Calculated properties

* 5-atom In cluster on Ru(0001), with a full layer of H in fcc hollows, no chemical reaction with the support: r²SCAN+rVV10 (remark: this method missed its lab check; a larger cell may hold a lower, longer shape) energy of the heaped or upright form less the flat-lying form 0.47 eV
* a 5-atom Sn cluster on bare α-Al2O3(0001), unreacted with the surface: rev-vdW-DF2 (remark: the same calculation in r2SCAN+rVV10 missed its lab check; the flat form isn't level) energy of the heaped or upright form less the flat-lying form 0.09 eV
* 6-atom Cu cluster on the bare MgO(100) surface, no chemical reaction with the support: HSE06+D3(BJ)//r²SCAN+rVV10 (remark: the same calculation in r2SCAN+rVV10 missed its lab check; the flat form isn't level) energy of the heaped or upright form less the flat-lying form -0.43 eV
* a 2-atom Rh cluster on monolayer MoTe2, unreacted with the surface: rev-vdW-DF2 (remark: the same calculation in r2SCAN+rVV10 missed its lab check; an atom lies within the surface; a much lower form may have been missed) energy of the heaped or upright form less the flat-lying form -1.43 eV
* a 4-atom Bi cluster on graphene, unreacted with the surface: PBEsol (remark: the same calculation in r2SCAN+rVV10 missed its lab check) energy of the heaped or upright form less the flat-lying form -1.87 eV
* Ru 3-atom cluster supported on TiN(111) with a complete O layer occupying the next layer of N sites, no chemical reaction with the support: r²SCAN+rVV10 (remark: this method missed its lab check; its magnetic state differs between methods; an idealized termination) energy of the heaped or upright form less the flat-lying form 0.15 eV
* a 4-atom Cu cluster on Si0.5Ge0.5(100)-(2×1), with one H on each dimer atom, unreacted with the surface: PBEsol (remark: the same calculation in r2SCAN+rVV10 missed its lab check; an atom lies within the surface; rests on an intact structure that is metastable against reacting with the surface; the flat form isn't level) energy of the heaped or upright form less the flat-lying form 0.02 eV
* 4-atom Au nanocluster on the CH3-capped Si(111) surface, one CH3 per top Si atom, no chemical reaction with the support: HSE06+D3(BJ)//r²SCAN+rVV10 (remark: the same calculation in r2SCAN+rVV10 missed its lab check; may include a change of the surface itself; the flat form may be barely stable, or a saddle) energy of the heaped or upright form less the flat-lying form -0.42 eV
* platinum cluster (n = 3) on a bare WC(0001) substrate with an tungsten-terminated surface, no chemical reaction with the support: r²SCAN+rVV10 (remark: this method missed its lab check) energy of the heaped or upright form less the flat-lying form 2.64 eV
* 4-atom Sb cluster on the bare GaN(10-10) surface, no chemical reaction with the support: r²SCAN+rVV10 (remark: this method missed its lab check) energy of the heaped or upright form less the flat-lying form 0.90 eV
* 3-atom rhodium nucleus on the surface of monolayer WS2, no chemical reaction with the support: rev-vdW-DF2 (remark: the same calculation in r2SCAN+rVV10 missed its lab check) energy of the heaped or upright form less the flat-lying form 0.41 eV
* Ru2 on S-deficient monolayer MoS2 (freestanding, one S vacancy per 16 top S sites), no chemical reaction with the support: HSE06+D3(BJ)//r²SCAN+rVV10 (remark: the same calculation in r2SCAN+rVV10 missed its lab check; only one of the forms has an atom in the vacancy; the program warned about an electronic state; the heaped form may be barely stable, or a saddle) energy of the heaped or upright form less the flat-lying form 3.23 eV
* 4-atom titanium nucleus on the surface of monolayer WSe2, no chemical reaction with the support: rev-vdW-DF2 (remark: the same calculation in r2SCAN+rVV10 missed its lab check) energy of the heaped or upright form less the flat-lying form -0.68 eV
* a 3-atom Ag cluster on bare monoclinic HfO2(-111), unreacted with the surface: r²SCAN+rVV10 (remark: this method missed its lab check) energy of the heaped or upright form less the flat-lying form 0.32 eV
* Al_2 cluster on α-cristobalite SiO2(101) with 4.9 single silanols per nm², no chemical reaction with the support: rev-vdW-DF2 (remark: the same calculation in r2SCAN+rVV10 missed its lab check) energy of the heaped or upright form less the flat-lying form 0.12 eV
* a 4-atom Co cluster on Co(0001), unreacted with the surface: RPBE (remark: the same calculation in r2SCAN+rVV10 missed its lab check) energy of the heaped or upright form less the flat-lying form 0.98 eV
* 6-atom Ag nanocluster on the clean (10-10) face of wurtzite-type ZnO, no chemical reaction with the support: HSE06+D3(BJ)//r²SCAN+rVV10 (remark: the same calculation in r2SCAN+rVV10 missed its lab check) energy of the heaped or upright form less the flat-lying form -0.04 eV
* 4-atom manganese cluster on the (110) surface of tungsten, no chemical reaction with the support: RPBE (remark: the same calculation in r2SCAN+rVV10 missed its lab check; its magnetic state differs between methods) energy of the heaped or upright form less the flat-lying form 1.40 eV
* 5-atom tantalum cluster on the (111) surface of iridium, no chemical reaction with the support: r²SCAN+rVV10 (remark: this method missed its lab check; the program warned about an electronic state) energy of the heaped or upright form less the flat-lying form 1.09 eV
* 4-atom tungsten nucleus on the surface of monolayer MoSe2, no chemical reaction with the support: r²SCAN+rVV10 in VASP (remark: this method missed its lab check; rests on an intact structure that is metastable against reacting with the surface) energy of the heaped or upright form less the flat-lying form -0.98 eV
* 5-atom Ni cluster on the bare ZrN(100) surface, no chemical reaction with the support: r²SCAN+rVV10 (remark: this method missed its lab check; the flat form isn't level) energy of the heaped or upright form less the flat-lying form -0.66 eV
* Au 3-mer on monolayer hexagonal BN, no chemical reaction with the support: r²SCAN+rVV10 (remark: this method missed its lab check; the flat form may be barely stable, or a saddle; the flat form isn't level) energy of the heaped or upright form less the flat-lying form -0.38 eV
* 3-atom Ru cluster on the bare IrO2(110) surface, no chemical reaction with the support: RPBE (remark: the same calculation in r2SCAN+rVV10 missed its lab check; the thin slab distorts) energy of the heaped or upright form less the flat-lying form 0.44 eV
* cluster of 5 Ni atoms on the clean β-Mo2N(001) surface, no chemical reaction with the support: PBEsol (remark: the same calculation in r2SCAN+rVV10 missed its lab check; the flat form isn't level) energy of the heaped or upright form less the flat-lying form 0.69 eV